rhombohedral Ni-Cu compound Ni2Cu5 [R-3m, rhombohedral], +1.2% (0001) biaxial strain
functional: DFT (LDA)
lattice constant a: 2.493 Å
lattice constant c: 42.09 Å
density: 9.564 g/cm³
mean distance to the nearest neighbour: 2.456 Å
shortest distance from Cu to its first shell of neighbours: 2.449 Å
longest distance from Cu to its first shell of neighbours: 2.494 Å

AlBAs2 [I212121], -3% uniaxial strain along [001]
functional: DFT-PBEsol
hole mass (harmonic mean over directions): 0.246 m_e
energy relative to the unstrained cell: 4.867 meV/atom
uniaxial stress, positive in tension: -2.797 GPa

hexagonal HfSiC2 [P6_3mc, hexagonal], under biaxial strain of +1.6% in the (0001) plane, other dimensions fixed
functional: DFT-PBEsol
calculated smallest direct gap: 1.071 eV

CsTlAs2F12 [P-1], -1.2% biaxial strain in the (001) plane
functional: DFT-PBE
energy relative to the unstrained cell: 0.758 meV/atom
mean in-plane stress, positive in tension: -0.241 GPa

Ta3AlC2 MAX phase, +1.5% (10-10) biaxial strain
functional: DFT (LDA)
density of states within about 0.4 eV of the Fermi level: 0.209 states/eV per atom

orthorhombic titanium nickel silicide (Ti2NiSi3) [C222, orthorhombic]
functional: DFT-PBEsol
remark: doubtful: it includes the strain energy of another functional's geometry
formation energy: -0.49 eV per atom

orthorhombic La4Se3S2O2 [Amm2, orthorhombic]
functional: AM05
calculated band gap: 1.03 eV

Ru2NiSi6 [Immm]
functional: DFT-PBEsol
volume: 14.0 Å³ per atom

orthorhombic Mn-Fe-Pt-Ni compound MnFePtNi5 [Immm, orthorhombic], ε_[001] = -1%, uniaxial
functional: SevenNet-0 (machine-learned potential)
volume: 11.8 Å³ per atom

rhombohedral InAlPAs [R3m, rhombohedral], at the lattice parameters of InAlPSb
functional: DFT-PBEsol
remark: doubtful: the gap is so narrow that the bands may be crossed or inverted
calculated band gap: 0.11 eV

trigonal Mo4SSe7 [P3m1, trigonal], +1.6% (0001) biaxial strain
functional: GFN1-xTB (tight binding)
remark: doubtful: it relaxed to a cell whose proportions differ from the given one's by over 8%
hole mass (harmonic mean over directions): 1.365 m_e
energy relative to the unstrained cell: 4.938 meV/atom
mean in-plane stress, positive in tension: 2.405 GPa

orthorhombic TaV2CN2 [Amm2, orthorhombic]
functional: DFT (LDA)
density of states within about 0.2 eV of the Fermi level: 0.595 states/eV per atom